Simulation summary

A defect pair of a Pt substitutional and a Se substitutional in diamond cubic elemental silicon (space group Fd-3m) (charge 0, spin 1, about C3v symmetry, nucleus: Se with 3 Si at 2.42 Å and 1 Pt at 2.50 Å, part of the defect, 2.5 Å from the atom with the most spin) was studied in DD-PBE0 on HSE06 geometries (remark: the ground state is unsure; sensitive to the k-mesh; rough, as it's sensitive to the k-mesh; the isotropic part lacks core polarization), where its isotropic ⁷⁷Se hyperfine coupling constant equals -25.5 MHz and its anisotropic ⁷⁷Se hyperfine coupling constant b (A∥ = a + 2b) equals -2.31 MHz.